At the r2SCAN+rVV10 level, a surface Zn atom (bonded to 3 O, and to I of the adsorbate; 1.2 Å below the adsorbate-free surface's top heavy atom; one of 2 alike) beside reacted SiH2I2 (split into SiH2 (on O) and 2 × I (on Zn)) on hydroxylated wurtzite ZnO(0001), with 5.6 bridging OH per nm² (coverage 0.92 per nm²) (remark: the slab has an unscreened polarization field; other products may be lower) shows a shortest Zn–O bond length of 1.94 Å, a Zn-O bond length (max) of 2.00 Å and a bond length between surface Zn and adsorbate I of 2.62 Å.